| formula | space group | functional | remark | formation energy from the elements [eV atom⁻¹] | experimental value |
|---|---|---|---|---|---|
| La2MgO2 | I4/mmm | SevenNet-l3i5 (machine-learned potential) | - | -2.26 | - |
| orthorhombic In1 N6 Sc5 | Pmmm | DFT-PBEsol | - | -1.67 | - |
| rhombohedral Ni3 Pt1 Sr2 | R-3m | MACE-MPA-0 (machine-learned potential) | - | -0.27 | - |
| Cd2ZnSeTe2 | Cmc21 | r2SCAN+D4 | doubtful: it includes the strain energy of another functional's geometry | -0.61 | - |
| monoclinic ordered Zn2SnTe0.5Se2.5 | C2/m | DFT-PBEsol | - | -0.38 | - |
| hexagonal C2 In1 Sb1 V4 | P-6m2 | r2SCAN+SOC | - | -0.41 | - |
| orthorhombic Ca1 Mg1 P1 Sb1 Sr1 | Cmc21 | r2SCAN+D3(BJ)-ATM+SOC | - | -1.20 | - |
| Ba4As2HBr | R-3m | rSCAN | - | -1.45 | - |
| Al4NPAs2 | P-4m2 | WC | doubtful: it includes the strain energy of another functional's geometry | -0.52 | - |
| tetragonal Ag1 Ge1 V1 | P4/nmm | r2SCAN+D3(BJ)-ATM | - | 0.10 | - |
| trigonal Cs1 Ge1 P1 | P3m1 | vdW-DF3-opt1 | - | -0.32 | - |
| monoclinic ordered Sn0.25Ge0.375Si0.375 | Cm | DFT (LDA) | - | 0.08 | - |
| monoclinic C3 F1 N1 | P21/m | r2SCAN+rVV10+SOC | - | 0.42 | - |
| Hf4N2AsTe | P-6m2 | BEEF-vdW | - | -1.07 | - |
| monoclinic ordered K0.5Na0.5NbO3 | Pm | DFT-PBEsol | - | -2.57 | - |
| monoclinic As1 Bi3 Se4 Zr4 | Cm | AM05 | doubtful: it includes the strain energy of another functional's geometry | -0.85 | - |
| zinc-blende CoN | - | DFT (LDA) | - | -0.21 | - |
| tetragonal ordered Ga0.5Al0.5Sb | I-42d | DFT (LDA) | - | -0.15 | - |
| tetragonal Al1 B1 Cu2 Se4 | I-4 | DFT-PBEsol | - | -0.36 | - |
| AlAsO4 | I41/amd | r2SCAN+D4 | doubtful: it includes the strain energy of another functional's geometry | -2.01 | AlAsO4 (P3121): formation enthalpy -1431.1 kJ/mol (298.15 K) |
| Ca2Pt3Au | R-3m | DFT-PBEsol | - | -0.84 | - |
| cubic Ir1 Nb3 | Pm-3n | DFT-HSE06 | doubtful: it includes the strain energy of another functional's geometry | -0.58 | - |
| orthorhombic Ag1 Cu1 O2 | Pmmm | DFT-HSE06 | doubtful: it includes the strain energy of another functional's geometry | -0.17 | - |
| gamma-InSe | R3m | HSE06+D3(BJ) | doubtful: it includes the strain energy of another functional's geometry | -0.59 | formation enthalpy -118 kJ/mol (rhombohedral, 298 K) |